Calculated properties

ωB97M-V/C-PCM//B3LYP-D4 run on aqueous cleavage of the Si-O bond of Si(CH(CH3)2)(OH)2-OSiH3 (a cluster model of a low-k film or a silane's monolayer) by water, model with 3 extra explicit waters, reacting associatively in pure water (remark: this method missed its lab check; in ωB97M-V/SMD it lies below a neighboring minimum, so is no barrier from that side) finished: relative Gibbs free energy of TS1 (Si-O bond forming and 2 H transfers, 25 °C, separated reactants set to zero) = 111.6 kJ/mol, Gibbs energy of the Si–O cleavage/H-transfer transition state TS2 at 25 °C relative to the reactants at infinite separation = 113.9 kJ/mol
r2SCAN+rVV10 run on polar o-ZrO2 with 6.25% of the cations replaced by Al and 1.56% of the O sites left vacant as compensation, ε = +1% (biaxial), (111) film, Zr30Al2O63 SQS supercell, uniform P reversal, oxygen moving across the cation planes via a Pbcm structure (remark: not checked against measurements) finished: polarisation switching barrier = 142.1 meV per formula unit, energy of the switched state relative to the initial state, with the dopant sites unchanged = 17.9 meV per formula unit, ½ΔP on switching, c-axis component = 75.2 μC/cm2, spontaneous polarisation normal to the film surface, Ps,⊥ = 43.3 μC/cm2
r2SCAN+rVV10 run on w-AlN(0001) capacitor (Al(111) electrodes, shorted, V = 0), 8 cation planes thick, fcc Al strained to fit the film, abrupt single-domain model, polarized from bottom to top, with one N moved from the film's outermost layer into the electrode at the bottom interface, one per 58 Å², neutral cell, planes counted from the interface that the polarization points away from (remark: not checked against measurements; an electrode reconstructed) finished: avg. cation Bader charge, cation plane no. 1 = 2.17 e, avg. cation Bader charge, cation plane no. 2 = 2.40 e, avg. cation Bader charge, cation plane no. 3 = 2.40 e, avg. cation Bader charge, cation plane no. 4 = 2.40 e, avg. cation Bader charge, cation plane no. 5 = 2.40 e, avg. cation Bader charge, cation plane no. 6 = 2.40 e
HSE06 on r2SCAN geometries run on Ga-doped 3C-SiC (F-43m) with 6.25% of the Si sites substituted (3.0×10²¹ cm⁻³), non-SOC calculation, ordered array of neutral impurities, host at its undoped r2SCAN lattice constants (remark: not checked against measurements) finished: rigid-band EV − EF of the undoped host at the same hole density = 0.271 eV, DOS at the Fermi level in the rigid-band approximation (undoped host, same hole density) = 1.5e+22 per eV per cm³
HSE06 (relaxed in HSE06) run on doubly H-occupied O vacancy in amorphous indium gallium zinc oxide (In:Ga:Zn = 1:4:1), mean of the values at the individual sites (remark: a learned potential made the glass; not checked against measurements; the RPA puts such levels lower in energy) finished: (2+/0) transition level below the conduction band = -0.15 eV, EC − ε(+2/0) after any downhill hop in each charge state = -0.08 eV
LAK on r2SCAN geometries run on F-43m InP with [Te_P] = 1.2×10²¹ cm⁻³ (6.25% of P sites), periodic impurity array (q = 0), undoped r2SCAN+rVV10 latt. params., w/o SOC (remark: the same calculation in HSE06 missed its lab check) finished: theoretical ΔEg (undoped host, same electron density, jellium background) = -0.007 eV
TASK run on H_i near the SiO2/Si0.5Ge0.5(001) interface, Si0.5Ge0.5 strained to Si, depth 2.1 Å in Si0.5Ge0.5 (interface 1), 2-fold Si coordination for q = +1, 1-fold for q = -1 (remark: one site in one model; its depth differs with its charge; the same calculation in HSE06 missed its lab check) finished: (+1/-1) charge transition level above the VBM of Si0.5Ge0.5 = 0.11 eV
r2SCAN+SOC run on tetragonal Pd5InP [P4/mmm, #123], structure optimized with r2SCAN finished: G/A (ballistic) across (001) = 0.298 ×10¹⁵ S/m², G/A (ballistic) across (100) = 0.217 ×10¹⁵ S/m², G/A (ballistic) across (110) = 0.228 ×10¹⁵ S/m², G/A (ballistic) across (101) = 0.240 ×10¹⁵ S/m², G/A (ballistic) across (111) = 0.237 ×10¹⁵ S/m²
r2SCAN-D4//ωB97X-D3(BJ) run on gas-phase dissociation Ru(allyl)I(CO)2 → RuI(CO)2 + allyl (remark: not checked against measurements) finished: energy required to break the bond at T = 0 K = 2.33 eV
ωB97M-V//ωB97X-D3(BJ) run on Ge(NH2)3⁻ formation by electron attachment to gas-phase GeF(NH2)3 with loss of a neutral fluorine atom (remark: not checked against measurements) finished: reaction threshold energy from thermochemistry at 0 K = 4.07 eV
HSE06 ΔSCF on r2SCAN+rVV10 geometries run on hydroxylated anatase TiO2(001) at a terminal OH coverage of 4.7 nm⁻², C atom (in C6H19N2Si, which has no bond to the surface; bonded to 3 H and N; C-N 1.49 Å; one of 3 alike) of reacted SiMe2(NMe2)2 (turned into C6H19N2Si (with H from the slab, with no bond to the surface)), adsorbate coverage of 0.78 per nm² (remark: its lab check passed, but had no case like this; the real surface's full reconstruction is left out; other products may be lower) finished: C 1s binding energy (referenced to the vacuum level of the adsorbate-free surface, calibrated to one measured line) = 292.05 eV
HSE06 ΔSCF on r2SCAN+rVV10 geometries run on bare Si0.5Ge0.5(100) slab with surface dimers buckled in a p(2 × 2) pattern, C atom (in C2H5; bonded to 2 H and C, and to Si of the surface) of reacted AlEt3 (split into C4H10Al (on Ge) and C2H5 (on Si)), adsorbate coverage of 0.82 per nm² (remark: not checked against measurements; one random arrangement of the alloy; other products may be lower) finished: C 1s binding energy shift relative to C bonded to 2 H, C and Al in gas-phase triethylaluminum = -0.59 eV